DFT results

boron replacing silicon at the interface between ScSi(010) and Si(001), at a coverage of 1.69 × 10¹⁴ atoms cm⁻² by HSE06 (remark: another sort of site lies lower; a nearly equal site gives another shift; the Fermi level reaches a band edge; a lone dopant may differ; an idealized interface; the same calculation in r2SCAN failed its lab check) -> change in n-type Schottky barrier height (doped − undoped) 0.13 eV
P in place of Si at the interface of TaSi2(10-10) on Si(001), 1.12×10¹⁴ per cm² by HSE06 (remark: an idealized interface; the same calculation in r2SCAN failed its lab check) -> change in n-type Schottky barrier height (doped − undoped) 0.00 eV
carbon replacing silicon at the interface between TiSi(010) and Si(110), at a coverage of 1.59 × 10¹⁴ atoms cm⁻² by HSE06 (remark: another sort of site lies lower; an idealized interface; the same calculation in r2SCAN failed its lab check) -> change in n-type Schottky barrier height (doped − undoped) 0.05 eV
S substituting for As at the Al(001)/GaAs(001) interface, As-terminated, at a coverage of 1.56 × 10¹⁴ atoms cm⁻² by r2SCAN (remark: an idealized interface; this method failed its lab check on Si and Ge) -> change in n-type Schottky barrier height (doped − undoped) -0.33 eV
scandium substitution for titanium at the Ti5Si3(10-11)/Si(001) interface, at a coverage of 1.69 × 10¹⁴ atoms cm⁻² by HSE06 (remark: an idealized interface; the same calculation in r2SCAN failed its lab check) -> change in n-type Schottky barrier height (doped − undoped) -0.03 eV
boron replacing germanium or silicon at the interface of CoSi2(001) on Si0.5Ge0.5(001), at a coverage of 1.62 × 10¹⁴ atoms cm⁻² by HSE06 (remark: another sort of site lies lower; the Fermi level reaches a band edge; an idealized interface; the same calculation in r2SCAN failed its lab check) -> change in n-type Schottky barrier height (doped − undoped) 0.35 eV
P_Si substitutional impurity at the interface between TiN(111) and 4H-SiC(0001), at a coverage of 3.05 × 10¹⁴ atoms cm⁻² by HSE06 (remark: carriers limit the shift; a lone dopant may differ; an idealized interface; the same calculation in r2SCAN failed its lab check on Si and Ge) -> change in n-type Schottky barrier height (doped − undoped) -1.34 eV
hydrogen interstitial at the PtSi(001)/Si(001) interface, at a coverage of 0.84 × 10¹⁴ atoms cm⁻² by r2SCAN (remark: another sort of site lies lower; the Fermi level reaches a band edge; an idealized interface; this method failed its lab check) -> change in n-type Schottky barrier height (doped − undoped) -0.02 eV
antimony replacing silicon at the interface between ZrSi2(010) and Si(001), at a coverage of 1.69 × 10¹⁴ atoms cm⁻² by HSE06 (remark: an idealized interface; the same calculation in r2SCAN failed its lab check) -> change in n-type Schottky barrier height (doped − undoped) -0.04 eV
nitrogen replacing silicon at the interface between Ti5Si3(0001) and Si(111), at a coverage of 0.49 × 10¹⁴ atoms cm⁻² by r2SCAN (remark: another sort of site lies lower; an idealized interface; this method failed its lab check) -> change in n-type Schottky barrier height (doped − undoped) -0.02 eV
Al(001)/GaAs(001) interface with As termination and Be on the Ga site, at a coverage of 1.56 × 10¹⁴ atoms cm⁻² by HSE06 (remark: an idealized interface; the same calculation in r2SCAN failed its lab check on Si and Ge) -> change in n-type Schottky barrier height (doped − undoped) 0.53 eV
carbon replacing germanium at the interface between NiGe(212) and Ge(001), at a coverage of 1.55 × 10¹⁴ atoms cm⁻² by r2SCAN (remark: another sort of site lies lower; the Fermi level reaches a band edge; a lone dopant may differ; an idealized interface; this method failed its lab check) -> change in n-type Schottky barrier height (doped − undoped) 0.01 eV
Ga in place of Si at the interface of ZrSi(001) on Si(111), 1.95×10¹⁴ per cm² by HSE06 (remark: an idealized interface; the same calculation in r2SCAN failed its lab check) -> change in n-type Schottky barrier height (doped − undoped) 0.47 eV
indium replacing silicon at the interface between ScSi(010) and Si(001), at a coverage of 1.69 × 10¹⁴ atoms cm⁻² by r2SCAN (remark: a nearly equal site gives another shift; the Fermi level reaches a band edge; a lone dopant may differ; an idealized interface; this method failed its lab check) -> change in n-type Schottky barrier height (doped − undoped) 0.05 eV
S in place of N at the interface of Pt(001) on GaN(0001), 1.42×10¹⁴ per cm² by HSE06 (remark: a coarse k-mesh; a lone dopant may differ; an idealized interface; the same calculation in r2SCAN failed its lab check on Si and Ge) -> change in n-type Schottky barrier height (doped − undoped) -0.23 eV
tin replacing silicon at the interface between WSi2(110) and Si(111), at a coverage of 1.95 × 10¹⁴ atoms cm⁻² by HSE06 (remark: an idealized interface; the same calculation in r2SCAN failed its lab check) -> change in n-type Schottky barrier height (doped − undoped) -0.16 eV
aluminum replacing silicon at the interface between IrSi(001) and Si(111), at a coverage of 1.3 × 10¹⁴ atoms cm⁻² by r2SCAN (remark: another sort of site lies lower; an idealized interface; this method failed its lab check) -> change in n-type Schottky barrier height (doped − undoped) -0.09 eV
Se in place of Si at the interface of NiSi(212) on Si(001), 0.56×10¹⁴ per cm² by r2SCAN (remark: an idealized interface; this method failed its lab check) -> change in n-type Schottky barrier height (doped − undoped) -0.10 eV
phosphorus replacing germanium at the interface between PtGe2(100) and Ge(001), at a coverage of 0.78 × 10¹⁴ atoms cm⁻² by r2SCAN (remark: the Fermi level reaches a band edge; an idealized interface; this method failed its lab check) -> change in n-type Schottky barrier height (doped − undoped) 0.00 eV
nickel substitution for tungsten at the WSi2(110)/Si(111) interface, at a coverage of 0.49 × 10¹⁴ atoms cm⁻² by r2SCAN (remark: another sort of site lies lower; an idealized interface; this method failed its lab check) -> change in n-type Schottky barrier height (doped − undoped) -0.01 eV
Zn in place of In at the interface of TiN(001) on InP(001), 1.43×10¹⁴ per cm² by HSE06 (remark: a nearly equal site gives another shift; the Fermi level reaches a band edge; a coarse k-mesh; an idealized interface; the same calculation in r2SCAN failed its lab check on Si and Ge) -> change in n-type Schottky barrier height (doped − undoped) 0.74 eV
H in an interstitial site at the interface of a CoSi2(001) film with a Si0.5Ge0.5(001) substrate, at a coverage of 1.62 × 10¹⁴ atoms cm⁻² by HSE06 (remark: a nearly equal site gives another shift; an idealized interface; the same calculation in r2SCAN failed its lab check) -> change in n-type Schottky barrier height (doped − undoped) 0.14 eV
Mg substituting for Ga at the Pt(001)/GaN(0001) interface, at a coverage of 1.42 × 10¹⁴ atoms cm⁻² by HSE06 (remark: a coarse k-mesh; a lone dopant may differ; an idealized interface; the same calculation in r2SCAN failed its lab check on Si and Ge) -> change in n-type Schottky barrier height (doped − undoped) 0.26 eV
chlorine at an interfacial interstitial position in the TiSi(010)/Si(110) contact, at a coverage of 0.8 × 10¹⁴ atoms cm⁻² by r2SCAN (remark: another sort of site lies lower; an idealized interface; this method failed its lab check) -> change in n-type Schottky barrier height (doped − undoped) 0.05 eV